Ca2Al2Te5 (P-3m1), ε_biax = +1.6% in the (0001) plane
functional: rev-vdW-DF2
theoretical smallest direct gap: 0.203 eV

cadmium carbodiimide (I-42d), keeping the ZnCN2 lattice
functional: DFT-LDA
theoretical smallest direct gap: 2.402 eV

Mg2Zn5O7 (Imm2), Imm2 atomic arrangement with 29% mixed pairs
functional: GGA-PBEsol
theoretical smallest direct gap: 1.054 eV

lead metatantalate (P-31m)
functional: HSE06 hybrid DFT
theoretical smallest direct gap: 4.438 eV
hole mass (harmonic mean over directions): 0.612 m_e